Calculated properties

Crystal	System	Theory	Remark	ΔE_B(P 2p3/2) relative to P bound to 3 Cl in PCl₃(g), with the adsorbate-free work function φ added to the Fermi-referenced E_B [eV]
clean RuAl(110)	P atom (bonded to 2 Ru and 2 Al of the surface) of reacted PCl3 (split into P (on Al and Ru) and 3 × Cl (on Al and Ru)), coverage = 1.00/nm2	RPBE ΔSCF on r2SCAN+rVV10 geometries	not checked against measurements; other products may be lower	-6.45